Relaxed structures from a DFT study of Hf on Zr's site next to N on O's site in ZrO2 (P21/c); at a 3-fold site of O

They can include metastable forms, forms that only their symmetry keeps from distorting, and reference structures, such as a clean host or a free molecule. Many lattices were held, and may come from another functional. Learned potentials proposed many of the starting structures, and made any amorphous part.

A supercell with the defect (1 Hf, 1 N, 47 O and 23 Zr atoms, charge +2, net moment 1 μB), relaxed in r2SCAN:
72
Lattice="-6.0151 5.2249 5.2704 -6.0151 -5.2249 5.2704 3.43 0 10.5114" pbc="T T T"
Hf -1.633 -0.278 3.826
Zr -4.666 -2.828 4.168
N -3.477 0.883 4.332
O -2.905 -1.768 4.457
O -1.008 1.252 5.149
O -5.786 -1.29 5.376
O -0.591 -1.289 5.384
O -5.79 3.96 5.412
O -3.633 1.306 5.646
O -3.891 -3.553 6.045
Zr -2.195 -2.42 6.368
Zr -5.202 0.127 6.818
Zr 0.066 0.217 6.792
O -3.454 -0.977 7.113
O -1.513 1.357 7.741
O -6.701 -3.911 7.823
O -6.711 1.319 7.801
O -6.209 -1.34 8.013
O -1.071 -1.334 8.001
O -6.192 3.854 8.022
O -4.247 1.053 8.458
O -4.304 -4.311 8.657
O -9.522 0.869 8.715
O 0.795 0.917 8.702
Zr -2.637 -0.211 8.935
Zr -7.816 -0.211 9.012
Zr 2.489 -0.164 9
Zr -5.499 -2.84 9.422
Zr -5.514 2.364 9.409
O -9.005 -1.759 9.73
O -3.862 -1.633 9.759
O -3.838 3.55 9.761
O -7.074 1.252 10.415
O -1.967 1.266 10.365
O -1.492 -1.27 10.606
O -6.643 -1.285 10.657
O -4.694 1.638 11.248
O -4.729 -3.522 11.316
O 0.324 1.733 11.415
Zr -8.118 -2.373 11.625
Zr -3.061 -2.391 11.631
Zr -3.057 2.848 11.604
Zr -0.879 0.148 11.947
Zr -11.117 0.227 12.073
Zr -5.936 0.227 12.059
O -9.445 -1.019 12.366
O -4.235 -0.905 12.41
O -4.289 4.286 12.402
O 0.865 -0.777 12.488
O -2.396 -3.851 13.044
O -7.512 1.325 13.035
O -2.246 1.356 13.05
O -1.958 3.947 13.246
O -7.049 -1.335 13.273
O -1.873 -1.303 13.273
O -5.139 0.956 13.941
Zr -8.628 -0.227 14.259
Zr -3.474 -0.226 14.28
Zr -6.414 -2.81 14.696
Zr -6.392 2.4 14.675
Zr -1.397 2.561 14.654
O -4.693 -1.715 15.013
O -4.706 3.565 15.065
O -2.83 -3.947 15.69
O -7.962 1.278 15.655
O -2.802 1.309 15.724
O -7.5 -1.267 15.905
O -5.665 1.775 16.619
Zr -3.955 -2.423 16.903
Zr -3.973 2.865 16.942
Zr -6.837 0.238 17.308
O -5.113 -0.87 17.613

A supercell with the defect (1 Hf, 1 N, 47 O and 23 Zr atoms, charge +2, net moment 1 μB), relaxed in HSE06:
72
Lattice="-6.0151 5.2249 5.2704 -6.0151 -5.2249 5.2704 3.43 0 10.5114" pbc="T T T"
Hf -1.639 -0.284 3.831
Zr -4.662 -2.832 4.168
N -3.467 0.91 4.336
O -2.915 -1.759 4.477
O -0.998 1.254 5.145
O -5.799 -1.29 5.381
O -0.603 -1.291 5.39
O -5.801 3.959 5.418
O -3.633 1.311 5.635
O -3.883 -3.567 6.029
Zr -2.2 -2.42 6.369
Zr -5.201 0.122 6.821
Zr 0.067 0.22 6.791
O -3.46 -0.984 7.125
O -1.506 1.358 7.735
O -6.687 -3.909 7.815
O -6.701 1.316 7.794
O -6.218 -1.336 8.015
O -1.082 -1.332 8.007
O -6.204 3.85 8.027
O -4.252 1.045 8.458
O -4.295 -4.3 8.642
O -9.509 0.889 8.693
O 0.806 0.937 8.678
Zr -2.643 -0.214 8.934
Zr -7.82 -0.213 9.011
Zr 2.479 -0.163 8.997
Zr -5.493 -2.842 9.422
Zr -5.509 2.36 9.409
O -9.017 -1.733 9.76
O -3.865 -1.63 9.77
O -3.845 3.559 9.773
O -7.063 1.253 10.41
O -1.955 1.263 10.358
O -1.503 -1.274 10.614
O -6.649 -1.285 10.661
O -4.685 1.629 11.234
O -4.719 -3.537 11.296
O 0.339 1.711 11.387
Zr -8.116 -2.364 11.627
Zr -3.066 -2.392 11.629
Zr -3.064 2.853 11.6
Zr -0.877 0.146 11.94
Zr -11.113 0.228 12.075
Zr -5.928 0.233 12.059
O -9.447 -1.023 12.385
O -4.244 -0.918 12.421
O -4.3 4.274 12.415
O 0.853 -0.789 12.501
O -2.384 -3.853 13.035
O -7.499 1.325 13.03
O -2.221 1.362 13.042
O -7.058 -1.332 13.277
O -1.887 -1.302 13.276
O -1.972 3.951 13.256
O -5.125 0.974 13.918
Zr -8.632 -0.228 14.256
Zr -3.478 -0.228 14.278
Zr -6.411 -2.811 14.697
Zr -6.387 2.397 14.675
Zr -1.398 2.57 14.658
O -4.705 -1.696 15.03
O -4.719 3.584 15.082
O -7.947 1.275 15.649
O -2.819 -3.946 15.681
O -2.791 1.31 15.716
O -7.512 -1.272 15.91
O -5.648 1.753 16.597
Zr -3.958 -2.422 16.9
Zr -3.975 2.866 16.941
Zr -6.834 0.238 17.31
O -5.131 -0.898 17.638

A supercell with the defect (1 Hf, 1 N, 47 O and 23 Zr atoms, charge +2, net moment 1 μB), relaxed in PBEsol:
72
Lattice="-6.0151 5.2249 5.2704 -6.0151 -5.2249 5.2704 3.43 0 10.5114" pbc="T T T"
Hf -1.637 -0.275 3.829
Zr -4.67 -2.835 4.17
N -3.472 0.89 4.343
O -2.914 -1.763 4.462
O -1.007 1.258 5.155
O -5.791 -1.292 5.376
O -0.594 -1.286 5.386
O -5.793 3.961 5.412
O -3.627 1.31 5.646
O -3.889 -3.551 6.044
Zr -2.195 -2.412 6.368
Zr -5.21 0.129 6.822
Zr 0.064 0.224 6.794
O -3.456 -0.972 7.112
O -1.511 1.361 7.745
O -6.695 -3.907 7.822
O -6.712 1.321 7.8
O -6.213 -1.339 8.01
O -1.073 -1.335 8.001
O -6.193 3.851 8.02
O -4.253 1.042 8.465
O -4.3 -4.313 8.658
O -9.517 0.874 8.711
O 0.802 0.919 8.695
Zr -2.635 -0.218 8.934
Zr -7.815 -0.217 9.01
Zr 2.492 -0.173 8.998
Zr -5.497 -2.847 9.422
Zr -5.518 2.358 9.409
O -9.01 -1.752 9.741
O -3.86 -1.64 9.757
O -3.839 3.547 9.759
O -7.075 1.254 10.415
O -1.966 1.263 10.364
O -1.495 -1.269 10.604
O -6.64 -1.279 10.654
O -4.695 1.644 11.249
O -4.727 -3.521 11.312
O 0.33 1.725 11.4
Zr -8.109 -2.362 11.627
Zr -3.06 -2.385 11.63
Zr -3.057 2.856 11.6
Zr -0.886 0.152 11.943
Zr -11.117 0.23 12.076
Zr -5.936 0.235 12.061
O -9.441 -1.012 12.37
O -4.237 -0.904 12.409
O -4.29 4.288 12.401
O 0.859 -0.778 12.488
O -2.394 -3.852 13.043
O -7.508 1.327 13.037
O -2.242 1.357 13.045
O -1.961 3.945 13.245
O -7.046 -1.335 13.272
O -1.877 -1.306 13.27
O -5.134 0.956 13.938
Zr -8.623 -0.235 14.259
Zr -3.469 -0.232 14.279
Zr -6.413 -2.818 14.697
Zr -6.392 2.391 14.676
Zr -1.4 2.552 14.656
O -4.695 -1.713 15.014
O -4.709 3.564 15.065
O -2.826 -3.95 15.689
O -7.959 1.275 15.656
O -2.8 1.304 15.724
O -7.502 -1.267 15.904
O -5.661 1.771 16.614
Zr -3.955 -2.418 16.899
Zr -3.972 2.874 16.942
Zr -6.842 0.244 17.309
O -5.122 -0.877 17.619

A supercell with the defect (1 Hf, 1 N, 47 O and 23 Zr atoms, charge +2, net moment 1 μB), relaxed in RPBE:
72
Lattice="-6.0151 5.2249 5.2704 -6.0151 -5.2249 5.2704 3.43 0 10.5114" pbc="T T T"
Hf -1.635 -0.273 3.823
Zr -4.671 -2.834 4.169
N -3.491 0.865 4.33
O -2.898 -1.787 4.436
O -1.01 1.257 5.154
O -5.777 -1.292 5.376
O -0.581 -1.288 5.386
O -5.775 3.96 5.406
O -3.633 1.297 5.647
O -3.894 -3.546 6.058
Zr -2.192 -2.416 6.369
Zr -5.211 0.132 6.821
Zr 0.067 0.221 6.794
O -3.455 -0.974 7.104
O -1.52 1.36 7.743
O -6.707 -3.904 7.825
O -6.722 1.324 7.807
O -6.202 -1.34 8.015
O -1.064 -1.336 8
O -6.178 3.852 8.015
O -4.244 1.06 8.456
O -4.305 -4.315 8.668
O -9.539 0.843 8.739
O 0.785 0.897 8.728
Zr -2.636 -0.212 8.934
Zr -7.816 -0.214 9.015
Zr 2.494 -0.171 9.002
Zr -5.497 -2.841 9.423
Zr -5.517 2.362 9.409
O -8.99 -1.784 9.702
O -3.862 -1.63 9.754
O -3.837 3.549 9.752
O -7.082 1.25 10.419
O -1.978 1.267 10.367
O -1.483 -1.265 10.601
O -6.634 -1.28 10.656
O -4.731 -3.512 11.333
O -4.695 1.642 11.258
O 0.307 1.757 11.444
Zr -8.113 -2.371 11.624
Zr -3.055 -2.384 11.634
Zr -3.054 2.852 11.603
Zr -0.882 0.154 11.948
Zr -11.12 0.231 12.072
Zr -5.936 0.23 12.061
O -9.443 -1.019 12.349
O -4.228 -0.896 12.401
O -4.285 4.291 12.393
O 0.874 -0.762 12.465
O -2.408 -3.851 13.049
O -7.52 1.326 13.036
O -2.263 1.353 13.052
O -1.946 3.942 13.237
O -7.039 -1.337 13.27
O -1.86 -1.305 13.272
O -5.146 0.942 13.961
Zr -8.625 -0.231 14.258
Zr -3.47 -0.229 14.285
Zr -1.395 2.551 14.647
Zr -6.416 -2.812 14.696
Zr -6.394 2.396 14.675
O -4.685 -1.732 14.997
O -4.693 3.545 15.048
O -2.843 -3.951 15.697
O -7.973 1.277 15.657
O -2.815 1.306 15.731
O -7.49 -1.263 15.899
O -5.682 1.8 16.645
Zr -3.958 -2.419 16.907
Zr -3.97 2.869 16.942
Zr -6.839 0.241 17.307
O -5.097 -0.841 17.588
